Calculated properties

When GeSi3 (P3m1) is calculated with MN12-SX, the computed direct gap E$_{g}$,dir is 1.250 eV.

When ZrVSb (I4/mmm, #139) is calculated with PBEsol+DMFT, the largest paramagnetic-state d-shell local moment at long times is 0.272 μB, the largest unscreened (instantaneous) d-shell local moment is 1.886 μB and the quasi-particle mass in units of the bare band mass is 1.225.

We ran r²SCAN on MgY2SiN4 (I-42m) and found that its electron band mass is 0.31 m_e.

When La$_{3}$RhTe$_{2}$ (I4/mmm, #139) is calculated with PET-OMat-S (machine-learned potential), the cell volume per atom is 32.2 A^3/atom.

We ran MEAM (force field) on YPd (Cmcm, #63) and found that its cell volume per atom is 21.7 A^3/atom.

We ran PBEsol on HfZrN2 (C2/m) and found that its formation energy is -1.98 eV per atom.

When WMo$_{2}$VSe$_{8}$ (P3m1, #156) is calculated with r²SCAN+D3(BJ), the lowest q = 0 optical phonon frequency ν$_{opt}$ (minus sign if imaginary) is 16.18 1/cm.

We ran PET-MAD-S 1.6 (machine-learned potential) on ordered CsSn$_{0.5}$Ge$_{0.5}$I$_{3}$ (R3m, #160) (-1% uniaxial strain along [11-20]) (remark: doubtful: the cells may differ in a second way, such as a distortion that only some of them made, so their differences needn't come from the stated change) and found that its cell volume per atom is 46.0 A^3/atom.